DFT results

At the RPA@PBEsol//r2SCAN+rVV10 level, the reaction HCl(g) → HCl(surface, split or whole) on α-quartz SiO2(10-10) with 7.6 vicinal silanols per nm², after adsorbing 1.5 HCl per nm² (cell area 1.31 nm²) (remark: not checked against measurements) shows an average ΔE of reaction over the coverage range from zero to the present coverage of -0.23 eV. At the DD-r2SCAN level, the H-Ga pair (H_{i}–Ga_{As}) in cubic gallium arsenide (total magnetic moment 0 μB for q = +1 and 1 μB for q = 0) (remark: the spin is unsure) shows a total mass-weighted distortion ΔQ (+1/0) of 3.25 amu^½ Å and a largest atomic displacement between the +1 and 0 charge states of 0.25 Å. According to r2SCAN+rVV10, the etch step *In + *AsH2 + HBr(g) → *In-Br + AsH3(g) (HBr turning AsH2 into AsH3; once the site has reacted with 2 HBr) on clean InAs(110) (in-plane cell area of 1.57 nm²) (remark: the saddle covers only a later part of the step; charges from the smooth valence density) has a net atomic charge of the reacting As in the TS from Bader analysis of 0.15 e, a net atomic charge of the reacting Br in the TS from Bader analysis of -0.17 e and a net atomic charge of the reacting H in the TS from Bader analysis of 0.18 e. According to RPBE, a 5-atom zinc cluster supported on bare β-Mo2N(001) (without surface reaction) (remark: the same calculation in r2SCAN+rVV10 missed its lab check) has an energy difference between heaped or upright and flat-lying structures (former minus latter) of 1.15 eV. According to HSE06-D3(BJ)//r2SCAN+rVV10, the etch step (*Ge)(*GeH)2Ge• + Br2(g) → (*Ge)(*GeH)2GeBr + Br(g) (the dangling bond taking Br from Br2) on H/Ge(110) at a coverage of one H on every top-layer Ge atom (in-plane cell area of 1.36 nm²) (remark: this method missed its lab check on barriers; its electronic state is in doubt; no saddle was found; semilocal DFT tends to lower or remove radicals' barriers; the barrier from the intact adsorbed state is unknown) has a largest forward energy span between any two states of the reaction profile, including desorption of 0.44 eV. According to r2SCAN on HSE06 geometries, the N-Al pair (NO–AlY) in C-type yttrium oxide (charge +2, spin 1/2, on the Y site with 6 O at a mean 2.28 Å, about C1 symmetry, nucleus: O with 1 N at 1.39 Å and 3 Y at 2.27 to 2.54 Å, 1.39 Å from the atom with the most spin) (remark: in a test radical the isotropic part was over 25% off the all-electron value) has an isotropic hyperfine parameter a for ¹⁷O of -31.1 MHz and an electron–nuclear dipolar coupling constant T for ¹⁷O (A∥ = A_iso + 2T) of -31.6 MHz. At the r²SCAN level, a Sc substitutional on Al (ScAl) in α-aluminum fluoride [R-3c, No. 167] shows a Bader charge of the Sc atom in charge state 0 of 2.29 e and a Bader charge of the Sc atom in charge state -1 of 1.72 e. At the optB86b-vdW level, a bilayer of WSSe (S-W-Se from the bottom) on WSSe (Se-W-S from the bottom) midway between AbA BcB and AbA CaC stacking (under a vertical pressure of 8 GPa, sites lettered from the bottom, anions in capitals) (remark: not checked against measurements; sensitive to the choice of valence shells) shows a relative enthalpy ΔH with respect to AbA BcB stacking of 60.38 meV per unit cell and an interlayer distance between facing atomic planes of 2.623 Å. At the r²SCAN level, Br-doped CdTe (F-43m, 9.0×10²⁰ cm⁻³, 6.25% of Te sites substituted) (periodically repeated neutral impurity, at the pure host's r2SCAN+rVV10 lattice constants, SOC not included) (remark: not checked against measurements) shows an EF relative to the CB edge (undoped host, rigid bands, equal number of added electrons) of 1.141 eV and a rigid-band density of states at the Fermi level of the undoped host at the same electron concentration of 5.1e+21 per eV per cm³. According to r2SCAN+rVV10, one Ru atom on free-standing monolayer h-BN with a Stone-Wales defect (at the transition state for passing through) (remark: the atom heals the defect) has a height relative to the layer mid-plane (negative below) of -1.83 Å, a net Bader charge of Ru of 0.25 e, a μ_Ru (Hirshfeld) of 1.83 Bohr magnetons, a shortest Ru–N interatomic distance of 2.11 Å and a shortest Ru–B interatomic distance of 2.16 Å. At the r2SCAN+rVV10 level, (La, Y)-codoped Pbcn HfO2 with 3.12% La and 3.12% Y on the cation sublattice and 1.56% compensating vacancies on the O sublattice (stress-free, Hf30LaYO63 SQS supercell, one configuration) shows a volume per cation site of 36.58 Å3. At the PBEsol level, randomly distributed Mg_Rh substitutional defects in rhodium [Fm-3m, No. 225] (c = 5.8/100 per lattice site) shows a root-mean-square displacement of atoms from their ideal lattice positions of 0.03 Å and a maximum principal strain relative to the perfect crystal at equal volume, in any cell, ±2 percentage points of 0.1 %. According to harmonic transition-state theory on rev-vdW-DF2, the reaction Ru(acac)3* → Ru(acac)2* + acac* on Ru(10-15) precovered with 10.6 B per nm² (1.69 nm² cell, acac: acetylacetonate) (remark: this method missed its lab check on clean surfaces' barriers; the surface itself rearranges; the search may have missed a lower arrangement of the layer; DFT didn't follow the whole path; may be too fast, as any rise to the separated fragments isn't counted) has a log10 of the reaction probability per incident gas molecule at 300 °C of 0.0. At the LAK ΔSCF on r2SCAN geometries level, an O atom (neighbours In at 2.08 Å (which has 5 O), In at 2.12 Å (5 O), In at 2.12 Å (5 O); 2.68 Å from the defect) at an O vacancy (charge +2; the missing O was bonded to 3 In; nearest metals In at 2.4 Å, In at 2.6 Å, In at 2.8 Å, In at 2.8 Å and Ga at 2.9 Å) in amorphous In-Ga-O with In:Ga = 3:1 (remark: not checked against measurements; a learned potential made the glass; without the cell's charged background, about 0.2 eV higher per unit of positive charge) shows an EB(O 1s) − ⟨EB(O 1s, defect-free film)⟩ of 0.11 eV. According to ωB97X-D3(BJ), the transition state of the gas-phase ligand exchange Co(CH2CHCH2)(CO)3 + TiCl4 → CoCl(CO)3 + Ti(CH2CHCH2)Cl3 (singlet path, step 2 of 2) has a Co–C separation for the bond that undergoes scission in the reaction of 3.07 Å, a Mayer bond order of the Co–C bond broken in the reaction of 0.11, a Ti–Cl separation for the bond that undergoes scission in the reaction of 2.49 Å, a Mayer bond order of the Ti–Cl bond broken in the reaction of 0.54, a d(Co–Cl) for the bond formed by the reaction of 2.24 Å and a Mayer bond order of the new Co–Cl bond made by the reaction of 0.65. According to r2SCAN + harmonic transition-state theory, O diffusing interstitially in zirconium diboride [P6/mmm, No. 191] (along [001], the slowest diffusion direction) (remark: not checked against measurements) has a log₁₀[D(100 °C)/(m² s⁻¹)] of -22.3, a log₁₀[D(400 °C)/(m² s⁻¹)] of -15.2, a log₁₀[D(800 °C)/(m² s⁻¹)] of -12.0, an activation energy for diffusion from the Arrhenius slope at 400 °C of 1.18 eV and a log₁₀ of the diffusivity prefactor in m²/s at 400 °C of -6.4.